DFT results

When Sn2Mo2S5Se3 (Cm) is calculated with rVV10, the calculated lowest direct band-gap energy E_dir is 0.372 eV.